SiC (P63mc), Si-site Mg at the Si-core 90° partial (Shockley type, basal plane), 4H polytype, Burgers vector 1/3⟨1-100⟩, line along ⟨11-20⟩, glide plane (0001), core structure: glide set, with the single-period reconstruction, one defect per 12.3 Å of line
functional: dielectric-dependent r2SCAN hybrid on r2SCAN geometries
remark: the same calculation in r2SCAN missed its lab check in Si; the clean core has a lower form, which was corrected for
segregation energy from the bulk (charge state -2) to the dislocation core (charge state 0), Fermi level at mid-gap, sign chosen so that positive means attraction: 1.69 eV